DFT results

crystal & space group & system & functional & remark & result \\
\hline
Sb on W's site in free-standing monolayer 2H-WS2 & - & - & hybrid DFT (HSE06) & not checked against measurements & formation energy when neutral (from solid Sb and bcc W) 6.28 eV \\
4H-SiC & P63mc & Sb migration by the vacancy mechanism, path: the lowest for long-range travel, on Si's site, paired with a vacancy of Si, charge -2 & DFT (r2SCAN) & a rival form or path lies close; the supercell may bias an open shell's anisotropy; not checked against measurements & minimum eigenvalue of ΔPij = Pij(saddle) − ⟨Pij(ground state)⟩, averaged over orientations, P being the elastic dipole tensor (positive for expansion) -16.5 eV; intermediate principal value of the saddle-point elastic dipole tensor relative to the orientation-averaged ground state (positive = expansive) -4.2 eV; largest eigenvalue of ΔPij = Pij(saddle) − ⟨Pij(ground state)⟩ averaged over orientations (positive for lattice expansion) 11.7 eV \\
fluorinated monoclinic HfO2(-111) surface at a F coverage of 18.3 nm⁻² & - & reaction Hf(NH2)3* + F* + NH3(g) → Hf(NH2)4* + HF(g) at a top Hf atom (originally bonded to already come out onto the surface, 6.3 Å from its site, and has 6 F), in a rebuilt form of the surface, 1.31 nm² cell & rev-vdW-DF2//r2SCAN+rVV10 & not checked against measurements; the surface has many rebuilt forms, and lower ones may exist; the surface is metastable, as it has a lower form & ligand uptake energy (negative = exothermic) 0.99 eV \\
cubic AlPd & P213 & off-center N_Pd & RPBE & not checked against measurements; a host atom left its site as it relaxed & defect formation energy relative to the lowest-energy N site at the Pd-rich limit where a native defect becomes spontaneous 1.19 eV; defect formation energy relative to the lowest-energy N site at the Al-rich limit where a native defect becomes spontaneous 0.00 eV; relative formation energy of N (most stable site = 0) at chemical potentials midway between the two limits 0.46 eV \\
amorphous InGaZnO4 generated with a cooling rate of 3 K/ps & - & Ga atom (bonded to 4 O; 3.43 Å from the defect) at an O vacancy holding one H (charge +1; as H on metal; the missing O was bonded to 1 In and 2 Ga; nearest metals Ga at 1.5 Å, Ga at 2.0 Å, In at 2.5 Å, In at 3.2 Å and Ga at 3.6 Å) & DFT (r2SCAN) & not checked against measurements; a learned potential made the glass; includes a lasting rearrangement of the glass; without the cell's charged background, about 0.2 eV higher per unit of positive charge; with the core hole its sign may differ & Ga 1s binding energy shift without final-state effects, relative to the Ga average in the defect-free film -0.21 eV; Ga 1s binding energy shift without final-state effects, relative to the same atom in the absence of the defect -0.20 eV \\
Y_Hf + V_O complex at the (100)-plane 180° domain wall in Pca2₁ orthorhombic HfO2 & - & with the tetragonal pattern reversed and the polar layers in register, charge +1, defect at (0, 0, 0) and (-0.25, -0.25, 0.25) of the non-polar parent's cell, 3-fold O site, one defect per 51 Å² of wall & r2SCAN on r2SCAN+rVV10 geometries & not checked against measurements; uncorrected for its images' field, which can attract the wall & absolute energy difference between the two domains 0.001 eV \\
Al3Ta growth by thermal ALD on the aluminum-terminated (110) surface of Al3Ta with TaI5 as the first precursor and AlH3(N(CH3)3) as the second & - & doses: 10 Pa for 2 s then 100 Pa for 10 s, with 5 s purges & a mean-field microkinetic model on r2SCAN+rVV10//rev-vdW-DF2 (worse than guessing on published processes) & this model missed its lab check; growth from the precursor alone may be false; some by-products' volatility is assumed; saturation is unsure, as dense layers rebuild the surface; the cycles deposit an excess of the co-reactant's metal, off the film's composition; the co-reactant alone keeps depositing its own metal & net Al atom uptake per ALD cycle at 200 °C 51 atoms/nm²; net Ta atom uptake per ALD cycle at 200 °C 0.50 atoms/nm² \\
(O2)_i in a-InGaO (In:Ga = 1:1) & - & at a site beside a void where it rests at charge 0 as a triplet O2 molecule, with O bonded to no metal, and O bonded to no metal, Fermi level at the conduction band minimum, against O2 gas & hybrid DFT (HSE06) & a learned potential made the glass; not checked against measurements, and a related check on crystals missed; without dispersion; one site in one model & formation energy of the defect in the 0 charge state 0.81 eV; formation energy of the defect in the -1 charge state 0.31 eV; formation energy of the defect in the -2 charge state -0.05 eV \\
complex formation in water (C5H10NO2S⁻ + [Ru(H2O)6]³⁺ ⇌ [Ru(C5H10NO2S)(H2O)3]²⁺ + 3 H2O) & - & ligand, in any protonation state: L-methioninate & ωB97M-V/SMD//B3LYP-D4 with no outer waters & this method missed its lab check; the method's mean absolute error on like measurements is 8.1 log units & log K for binding at 25 °C 37.3; ΔrG° at 25 °C -212.8 kJ/mol \\
polar orthorhombic (Pca21) ZrO2 with N on 3.12% of the anion sites and H on 3.12% of the anion sites & - & stress-free, Zr32O60N2H2 cell, single domain, axis 1 the long one and 3 along the polarization as counted from fluorite & r2SCAN+rVV10 & not checked against measurements & elastic stiffness coefficient c11 (Voigt notation) 377 GPa; elastic stiffness coefficient c22 (Voigt notation) 384 GPa; elastic stiffness coefficient c33 (Voigt notation) 385 GPa; elastic stiffness coefficient c23 (Voigt notation) 131 GPa; elastic stiffness coefficient c13 (Voigt notation) 113 GPa; elastic stiffness coefficient c12 (Voigt notation) 146 GPa \\
Cu at the (11-22)[1-100] symmetric tilt grain boundary in hcp Ru & - & 1.06 solute atoms per nm² & DFT (PBEsol) & the same calculation in r2SCAN missed its lab check & min. E_seg, E(most stable segregation site) − E(most stable site in bulk Ru) -0.27 eV \\
gaseous ZnBr2 & - & 10 Pa in 100 Pa of N2 & unimolecular rate theory on PBE0-D3(BJ) & the same calculation in ωB97M-V missed its lab check on main-group rates & log10 of the upper limit to the total single-step unimolecular decomposition rate in s⁻¹ at 100 °C -39.4; log10 of the upper limit to the total single-step unimolecular decomposition rate in s⁻¹ at 200 °C -28.8; log10 of the upper limit to the total single-step unimolecular decomposition rate in s⁻¹ at 300 °C -22.0; log10 of the upper limit to the total single-step unimolecular decomposition rate in s⁻¹ at 400 °C -17.2 \\
nonpolar orthorhombic Pbcn polymorph of ZrO2 in which Sc occupies 12.5% of the metal positions and F occupies 6.25% of the anion positions & - & stress-free, one quasi-random Zr28Sc4O60F4 cell & HSE06 on r2SCAN+rVV10 geometries & not checked against measurements & total energy difference with respect to the polar Pca2_1 polymorph 46.4 meV per formula unit \\
the reaction CH3CH* → CH2CH* + H* on Si-terminated C49-TiSi2(021) (axes a < c < b) & - & - & rev-vdW-DF2 & not checked against measurements & energy of reaction with all species adsorbed separately -0.17 eV \\
a-SiO2 (4.1 OH/nm²) & - & O atom (in a molecule with no bond to the surface; bonded to C; one of 3 alike) of intact adsorbed tricarbonyl(1,3-cyclohexadiene)ruthenium, coverage 0.69 per nm² & HSE06 ΔSCF on r2SCAN+rVV10 geometries & its lab check passed, but had no case like this; one small patch, and a learned potential made the glass; the surface is metastable, as it has a lower form & oxygen 1s ionisation energy referred to the adsorbate-free surface's vacuum level after calibration against a single measured line 538.78 eV; O 1s chemical shift referenced to the substrate's own O 1s line 0.61 eV \\
gas-phase reaction SnMe3(CH2SiMe3) → SnMe3 + CH2SiMe3 & - & - & r2SCAN-D4//PBE0-D3(BJ) & - & BDE_298 267.6 kJ/mol \\
alpha-Al2O3 & R-3c & Ge on Al's site, charge -3, Ge relaxed off the site & DFT (r2SCAN) & - & on-site spring constant k_min of germanium in the most compliant direction 16.6 eV/Å²; intermediate principal value of the onsite force-constant tensor Φii of the germanium atom 16.6 eV/Å²; on-site force constant of Ge along the stiffest direction 19.5 eV/Å² \\
diamond cubic Si & Fd-3m & C-Ga pair (C_{i}–Ga_{Si}), charge 0, spin 1/2, about C2v symmetry, nucleus: Si with 4 Si at 2.36 to 2.37 Å, 4.95 Å from the atom with the most spin, mean of 4 alike & DD-PBE0 on HSE06 geometries & - & net spin within the atom's Voronoi cell 0.002 electrons \\
gas-phase dissociative ionization e⁻ + HfMeCl2 → HfMeCl + Cl⁺ + 2 e⁻ & - & - & PBE0-D3(BJ)//ωB97X-D3(BJ) & not checked against measurements & Eth (thermochemical, 0 K) 18.30 eV \\
one S dopant at a first-layer Rh lattice site of the Rh(100) slab & - & S relaxes off the site & r2SCAN+rVV10 on rescaled rev-vdW-DF2 geometries & the same calculation in rev-vdW-DF2 missed its lab check on pure metals & reaction energy for substituting S for Rh, consuming H2S(g) and releasing H2(g) and Rh(s) -2.06 eV; impurity segregation energy, E(this site) − E(same site type 3.7 Å deep) -3.32 eV \\
the aqueous cleavage of the Si-C bond of Si(OSiH3)(OH)2-CH3 (a cluster model of a low-k organosilicate) by water & - & 3 further explicit waters, in pure water, associative path & ωB97M-V/SMD//B3LYP-D4 & this method missed its lab check & reactant-complex free energy at 25 °C, referenced to the free reactants 13.3 kJ/mol; ΔG for forming the first intermediate, an adduct, from the separate reactants at 25 °C 106.4 kJ/mol; ΔG(TS2, 2 H transfers) vs. separated reactants at 25 °C 110.3 kJ/mol; Gibbs energy ΔG of the 2nd intermediate (addition complex) relative to the infinitely separated reactants at 25 °C 59.2 kJ/mol; Gibbs energy of the third transition state relative to the separated reactants (Si-C breaks and 2 H transfers, 25 °C) 199.3 kJ/mol; relative free energy of the product complex (PC) at 25 °C, with the sum of the isolated reactants set to zero -76.4 kJ/mol \\
homogeneous gas reaction MoO2I2 + SiH4 → Mo(SiH3O)(OH)I2 (addition route) & - & - & ωB97M-V//ωB97X-D3(BJ) & not checked against measurements & enthalpy barrier at 298 K with respect to the free reactants on the singlet potential energy surface 183.9 kJ/mol \\
aqueous half-reaction [SnF(OH)5]²⁻ + 2 H⁺ + 2 e⁻ ⇌ [SnF(OH)3]²⁻ + 2 H2O & - & - & r2SCAN-D4/SMD//B3LYP-D4 with no outer waters & the same calculation in ωB97M-V/SMD missed its lab check; the method's mean absolute error on like measurements is 0.26 V & standard redox potential (vs. SHE) -0.21 V \\
h-BN & P63/mmc & H-H pair (H_{i}–H_{i}), at the measured lattice, charge -1, spin 1/2, about C2h symmetry, nucleus: B with 1 H at 1.41 Å and 3 N at 1.49 to 1.50 Å, 1.41 Å from the atom with the most spin, mean of 2 alike & DD-PBE0 on HSE06 geometries & this charge is never the stable one & isotropic hyperfine parameter a for ¹¹B 50.4 MHz; ¹¹B anisotropic hyperfine constant b (A∥ = a + 2b) 17.1 MHz; CQ(¹¹B) 1.49 MHz; net spin within the atom's Voronoi cell 0.120 electrons \\